Calculated properties

## regular Si-Si bond with added OH near the interface of nitrided SiO2 on Si(001), 1.2 Å into the Si from interface 1
HISS results
remark: one site in one model; shallow levels aren't counted; a lower structure may be missing
stable charge across the gap of Si: 1 e